First-principles data

[RPBE//rev-vdW-DF2] reaction H2O* + O* → 2 OH* on Si-terminated IrSi(011) (axes b < a < c) (remark: not checked against measurements): reaction energy (each species adsorbed separately) = -2.08 eV